Simulation summary

## orthorhombic LaCePt2In6 in #38
DFT (PBEsol) results
mean Ce–neighbor distance (12 nearest neighbors): 3.416 Å